First-principles data

r2SCAN+rVV10 predicts that tetragonal NdAgSb2 [P4/nmm] has a current spin polarization P (majority minus minority) of 0.0 %, a √⟨v_F²⟩ of 9.00 10⁵ m/s, a minimum plasma frequency over all directions of 1.73 eV, a resistivity–mean free path product of 24.0 10⁻¹⁶ Ω m², a ρλ figure of merit along the optimum axis of 17.3 10⁻¹⁶ Ω m² and a resistivity times electron mean free path along the axis where the product is largest of 102.0 10⁻¹⁶ Ω m².

r2SCAN meta-GGA gives V3Mo3P2 [I222] a current spin polarization P (majority minus minority) of 0.0 %, a minimum plasma frequency over all directions of 1.57 eV, a ħω_p (largest principal component) of 2.23 eV, a resistivity–mean free path product of 33.0 10⁻¹⁶ Ω m², a ρλ figure of merit along the optimum axis of 22.3 10⁻¹⁶ Ω m² and a resistivity times electron mean free path along the axis where the product is largest of 46.6 10⁻¹⁶ Ω m².

r2SCAN+rVV10 gives tetragonal CsAu2Cd2 [I4/mmm] a current spin polarization P (majority minus minority) of 0.0 %, a √⟨v_F²⟩ of 8.45 10⁵ m/s, a minimum plasma frequency over all directions of 4.58 eV, a resistivity–mean free path product of 19.7 10⁻¹⁶ Ω m², a ρλ figure of merit along the optimum axis of 19.2 10⁻¹⁶ Ω m² and a resistivity times electron mean free path along the axis where the product is largest of 20.8 10⁻¹⁶ Ω m².

DFT (PBEsol) predicts that monoclinic BaAg2CuTe3 [C2/m] has a current spin polarization P (majority minus minority) of 0.0 %.

r2SCAN meta-GGA predicts that tetragonal LaRu2Si2 [I4/mmm] has a current spin polarization P (majority minus minority) of 0.0 %.

r2SCAN meta-GGA gives Ta2Ru3RhB4 [P1] a current spin polarization P (majority minus minority) of -37 %, a minimum plasma frequency over all directions of 1.28 eV, a ħω_p (largest principal component) of 1.94 eV, a resistivity–mean free path product of 28.2 10⁻¹⁶ Ω m², a ρλ figure of merit along the optimum axis of 20.0 10⁻¹⁶ Ω m² and a resistivity times electron mean free path along the axis where the product is largest of 43.9 10⁻¹⁶ Ω m².

r2SCAN+rVV10 gives tetragonal NdPt2B2C [I4/mmm] a current spin polarization P (majority minus minority) of 0.0 %, a √⟨v_F²⟩ of 6.13 10⁵ m/s, a minimum plasma frequency over all directions of 5.04 eV, a resistivity–mean free path product of 12.9 10⁻¹⁶ Ω m², a ρλ figure of merit along the optimum axis of 11.9 10⁻¹⁶ Ω m² and a resistivity times electron mean free path along the axis where the product is largest of 13.4 10⁻¹⁶ Ω m².

r2SCAN meta-GGA predicts that orthorhombic Y2Ir2AlGe3 [Immm] has a current spin polarization P (majority minus minority) of 0.0 %, a minimum plasma frequency over all directions of 1.47 eV, a ħω_p (largest principal component) of 5.08 eV, a resistivity–mean free path product of 23.5 10⁻¹⁶ Ω m², a ρλ figure of merit along the optimum axis of 10.8 10⁻¹⁶ Ω m² and a resistivity times electron mean free path along the axis where the product is largest of 91.0 10⁻¹⁶ Ω m².